Computed values

According to rev-vdW-DF2 with spin-orbit coupling, a bilayer of WSSe (S-W-Se from the bottom) on MoSSe (S-Mo-Se from the bottom) in AbA CaC stacking (sites lettered from the bottom, anions in capitals, strained to a common lattice) (remark: not checked against measurements) has a calculated band gap of 0.96 eV.

According to optB88-vdW//rev-vdW-DF2, Ti(N(CH3)2)3Cp adsorbed on Al-terminated γ-TiAl(110) (remark: the same calculation in rev-vdW-DF2 missed its lab check on binding energies) has a harmonic free energy of adsorption at 10 Pa (200 °C) of 0.46 eV, a harmonic free energy of adsorption at 10 Pa (300 °C) of 0.79 eV and a harmonic free energy of adsorption at 10 Pa (400 °C) of 1.11 eV.

At the HISS level, a Se-on-Si substitution in zinc-blende SiGe (an ordered alloy, net spin 1 μB at charge +1 and 0 μB at charge 0) (remark: from an extrapolated curve; such barriers missed their lab check, and real ones can be far lower) shows a classical capture barrier from the configuration-coordinate curves (electron capture at charge +1) of 0.98 eV.

According to DFT (r2SCAN), glide on (111) with slip vector 1/6[11-2] in ZnSe (F-43m) (in the glide set, under 3% tensile strain along the plane's normal, counting the work against that constant stress) (remark: not checked against measurements) has a unstable stacking fault energy (relaxed only along the normal) of 626 mJ/m², a fraction of the slip at the energy's maximum (relaxed only along the normal) of 0.5, a greatest restoring stress (relaxed only along the normal) of 9.08 GPa and a fault energy after the whole slip (relaxed only along the normal) of 12.2 mJ/m².

At the B3LYP-D4/C-PCM level, Si–Cl bond cleavage in SiCl2(OH)-Cl by H2O in aqueous solution (3 further explicit waters, in pure water, associative path) (remark: this method missed its lab check) shows a Gibbs energy rise at 25 °C (between the two points that set ωB97M-V's barrier) of 39.1 kJ/mol.

According to ωB97X-D3(BJ), the gas-phase silylation Rh(acac)(cod) + SiH4 → Rh(SiH3)(cod) + Hacac (Hacac: acetylacetone (enol), acac: acetylacetonate, cod: 1,5-cyclooctadiene) has a Rh-Si distance (new bond in the first product) of 2.33 Å, a Rh-Si Mayer bond order (new bond in the first product) of 0.93, a Hirshfeld charge on the Rh in the first product of 0.24 e, a H-O distance (new bond in the second product) of 1.01 Å and a H-O Mayer bond order (new bond in the second product) of 0.86.

According to DFT (r2SCAN), an O atom (bonded to 1 In and 2 Ga; 1.54 Å from the defect) at interstitial H (charge +1; as a hydroxyl; nearest metals Zn at 2.5 Å, In at 2.5 Å, Ga at 2.5 Å, Zn at 2.6 Å and In at 2.7 Å) in amorphous In-Ga-Zn oxide (In:Ga:Zn = 1:3:2) (remark: not checked against measurements; a learned potential made the glass; without the cell's charged background, about 0.2 eV higher per unit of positive charge; with the core hole its sign may differ) has an initial-state O 1s binding-energy shift (relative to its element's mean in the defect-free film) of 0.20 eV and an initial-state O 1s binding-energy shift (relative to the same atom without the defect) of 0.30 eV.

According to harmonic transition-state theory on rev-vdW-DF2, the reaction TaBr3* → TaBr2* + Br* on Al-terminated Al3Ta(110) (remark: this method missed its lab check on barriers) has a log10 of the forward rate constant in s⁻¹ (200 °C) of 9.5, a log10 of the forward rate constant in s⁻¹ (300 °C) of 10.0, a log10 of the forward rate constant in s⁻¹ (400 °C) of 10.4 and a log10 of the backward rate constant in s⁻¹ (300 °C, per site at unit coverages) of 8.9.

According to one-shot HSE06 on r²SCAN+rVV10 orbitals and geometries, a freestanding (11-20)-oriented film of wurtzite GaN (P63mc, 3 cation layers thick) (bare) (remark: not checked against measurements) has a surface energy (mean of both faces) of 1.97 J/m² and an energy relative to the bulk wurtzite (P63mc) phase of 1172.1 meV per cation.

At the BEEF-vdW on rescaled rev-vdW-DF2 geometries level, W substituting for one Sc atom at a depth of 2.6 Å in Sc-terminated ScSi(010) (axes c < a < b) (remark: the same calculation in rev-vdW-DF2 missed its lab check on pure metals; run without spin, though it may be magnetic; reference state: run without spin, though it may be magnetic) shows a segregation energy (from the like site 4.8 Å deep, negative if this site is favored) of 0.18 eV.

At the hybrid DFT (HSE06) level, a Re-on-Si substitution in beta-Si3N4 (net spin 1 μB at charge 0 and 0 μB at charge -1) (remark: such energies were too low in their lab check) shows a vertical emission energy if radiative (electron capture at charge 0) of 1.64 eV, a vertical photoionization energy (electron release from charge -1) of 2.97 eV, a vertical emission energy if radiative (hole capture at charge -1) of 2.80 eV and a vertical photoionization energy (hole release from charge 0) of 4.13 eV.

According to PBE0-D3(BJ)//ωB97X-D3(BJ), the gas-phase ion-pair formation e⁻ + HfH(iPr)3 → Hf(iPr)3⁺ (rearranged) + H⁻ + e⁻ (remark: not checked against measurements) has a thermochemical threshold energy at 0 K of 7.76 eV.

According to RPBE, Mo_2 on TiN(111) whose next N layer is fully replaced by F (lowest form found, unreacted with the surface) (remark: the same calculation in r2SCAN+rVV10 missed its lab check; rests on an intact structure that is metastable against reacting with the surface; a cluster changed between flat and heaped in this method; an idealized termination) has a binding energy per atom against isolated adatoms (positive if bound) of 1.81 eV, an energy to detach one atom as an isolated adatom of 3.63 eV, an energy per atom relative to the bulk metal of 3.83 eV and a binding energy per atom against free atoms (positive if bound) of 1.82 eV.

At the LAK on r²SCAN geometries level, an O atom (bonded to 2 In, 1 Ga and 1 Zn; 3.60 Å from the defect) at an O vacancy (charge 0; the missing O was bonded to 2 In, 1 Ga and 1 Zn; nearest metals Ga at 1.5 Å, Zn at 1.8 Å, In at 2.0 Å, In at 2.5 Å and Zn at 3.3 Å) in amorphous InGaZnO4 (cooled at 3 K/ps) (remark: such values missed their lab check; a learned potential made the glass) shows a quadrupole coupling C_Q of ¹⁷O of 2.89 MHz.

According to DFT (r2SCAN), B migration by the interstitial mechanism in Ti2AlC (P63/mmc) (at the highest saddle for diffusion in three dimensions, B next to 1 C and 2 Ti) has a vibrational energy ħω of B in the fixed host (lower of two modes across the path) of 87 meV and a vibrational energy ħω of B in the fixed host (higher of two modes across the path) of 99 meV.

At the hybrid DFT (HSE06) level, wurtzite AlN with La on 16.7% of the cation sites, with the dopants confined to every second basal plane (stress-free, Al40La8N48 cell) shows a longitudinal sound speed along c at open circuit of 8.89 km/s.